Calculated properties

The (10-10) surface of Ti5Si [R32] (8.6 Å film) was studied in r2SCAN, where its work function equals 3.34 eV.
Within r2SCAN, a (010) slab of lanthanum diarsenide [P2_1/c] (13.7 Å film) (remark: doubtful) is found to have a work function of 3.38 eV.
A (100) slab of V8W [I4/mmm] (8.9 Å film) was studied in r2SCAN, where its work function equals 3.74 eV.
Within EV93, a (11-20) slab of MAX-phase Zr2GaC (8.2 Å film) is found to have a work function of 2.54 eV.
Within GAM, a (110) slab of Pt5Pd [P4/mmm] (7.8 Å film) is found to have a work function of 5.28 eV.
Within PBEsol, a (11-20) slab of NbV2C2 [R-3m] (6.0 Å film) is found to have a work function of 3.72 eV.
Within LDA, a (0001) film of TiCo3 (about 8 Å thick) is found to have a work function of 5.11 eV.
A (010) slab of Ti3VC2N2 [C2/m] (6.0 Å film) was studied in LDA, where its work function equals 3.80 eV.
Within vdW-DF2, a (110) slab of Nb5Pd4As4 [I4/m] (14.8 Å film) is found to have a work function of 4.61 eV.
Within r2SCAN, a (100) film of BaZnAl3 (about 13 Å thick, with Ga for the outermost Zn) is found to have a work function of 3.48 eV.
Within HISS, a (101) slab of Nb3Pd2 [I4/mmm] (5.5 Å film) is found to have a work function of 4.26 eV.
Within PBEsol, a (100) slab of Pt4Ag [I4/m] (9.4 Å film) is found to have a work function of 5.29 eV.
Within vdW-DF3-opt2, a (001) slab of TiTa2W2Mo4 [C2/m] (13.4 Å film) is found to have a work function of 4.83 eV.
A (010) slab of Ta4Ga2N [Pbam] (14.7 Å film) was studied in r2SCAN, where its work function equals 4.38 eV.
A sheet of Zr2PS2 [R-3m] (2 layers) was studied in r2SCAN, where its work function equals 5.54 eV.
Within SG4, F substituting for H in a sheet of LuHCl (1 in 8) (remark: doubtful) is found to have a work function of 3.25 eV.
Within r²SCAN+D3(BJ), a neutral Sc vacancy (V_Sc) (next to 2 I and 4 S) in a sheet of Sc2S2BrI (36-atom cell) (remark: doubtful) is found to have a work function of 6.50 eV.
Within r2SCAN, a (110) slab of CaLa2Zn [P4mm] (7.7 Å film) is found to have a work function of 2.82 eV.
A (111) slab of IrPt3 [Pm-3m] (13.5 Å film) was studied in HSE06, where its work function equals 5.71 eV.
A substitutional I impurity at the S site (I_S) (site 2 of 3) in a sheet of MoVS3Se (8.33% I) was studied in HSE06 (remark: doubtful), where its work function equals 6.06 eV.
A sheet of HfTaS3Se [Pm] (3 layers) was studied in HSE06+D3(BJ) (remark: doubtful), where its work function equals 5.18 eV.
Within LDA, a (001) film of scandium monogermanide (about 10 Å thick) is found to have a work function of 3.15 eV.
A (001) slab of AuSnSb [Pbca] (13.1 Å film) was studied in r2SCAN, where its work function equals 4.67 eV.
A (110) slab of Ti3RuPd4 [P4/mmm] (4.5 Å film) was studied in r2SCAN, where its work function equals 4.33 eV.